Simulation summary

formula, system, theory, remark, result
"SiO2(101) (α-cristobalite, 4.9 single silanols/nm²)", "band of the Si-O stretch of OH bonded to Si (mixed with the motion of the slab's own bonds; the lower in wavenumber of 2 such; one mode per cell) at the reacting site before the step Al-O-H* + Hf(NMe2)4 → Al-O-Hf(NMe2)3* + HNMe2 (earlier: AlMe3 monomer binds at O-H and loses Me as CH4, then H2O replaces the grafted group's Me with OH, releasing CH4 (twice)), lateral cell size 1.6 nm²", DFT (PBEsol), "not checked against measurements; rough, from few k-points", per-cell infrared absorption intensity summed over x and y in the surface plane 39 km/mol
Si(110) covered with hydrogen except at the reacting site, "band of the Si-H stretch of SiH bonded to Ge and two Si (one mode per cell) at the reacting site before the step Br* + H* → HBr(g) (at two bonded surface atoms (Ge-Br and Ge-H)), lateral cell size 1.3 nm²", DFT (PBEsol), "not checked against measurements; rough, from few k-points", per-cell infrared absorption intensity summed over x and y in the surface plane 57 km/mol
amorphous InGaZnO4 with a surface OH density of 6.9 nm⁻², "band of the bend of OH bonded to Ga and In (the lower in wavenumber of 2 such; one mode per cell) at the reacting site after the step O-H* + TiCl4 → O-TiCl3* + HCl, lateral cell size 1.2 nm²", r2SCAN+rVV10, "not checked against measurements; one small patch, and a learned potential made the glass; the product may have lower forms", out-of-plane IR intensity per cell 1.8 km/mol
hydroxyl-covered monoclinic HfO2(001) with 7.6 bridged OH groups per nm², "band of the O-H stretch of hydrogen-bonded OH bonded to two Hf (the lower in wavenumber of 2 such; one mode per cell) at the reacting site after the step O-H* + O-HfCl3* → (O)2HfCl2* + HCl (earlier: HfCl4 binds at O-H and loses Cl as HCl; one surface proton had also moved), lateral cell size 1.1 nm²", r2SCAN+rVV10, not checked against measurements; the product may have lower forms, out-of-plane IR intensity per cell 1.2 km/mol
β-phase Si3N4 (0001) surface with areal densities of 6.0 NH2/nm² and 6.0 NH/nm², "band of the antisymmetric deformation of CH3 bonded to N (mixed with the antisymmetric deformation of CH3 bonded to C; 4 modes per cell) at the reacting site after the step N-H* + Mo(NtBu)2(NMe2)2 → N-Mo(NtBu)2(NMe2)* + HNMe2, lateral cell size 1.5 nm²", r2SCAN+rVV10, not checked against measurements; the product may have lower forms, out-of-plane IR intensity per cell 7.0 km/mol
bare Mo(110), "band of the antisymmetric N-C stretch of CH3 bonded to N (mixed with the rock of CH3 bonded to N; one mode per cell) at the reacting site before the step NMe2* + H* → HNMe2 (earlier: HNMe2 dissociates at a bond to H), 1.1 nm² cell", DFT (PBEsol), not checked against measurements, out-of-plane IR intensity per cell 0.0 km/mol